With HLE17, we obtain for Hf3WCo2Ge3 (space group Amm2) (on the lattice of Ti3WCo2Ge3) a density of states within about 0.2 eV of the Fermi level of 0.503 states/eV per atom.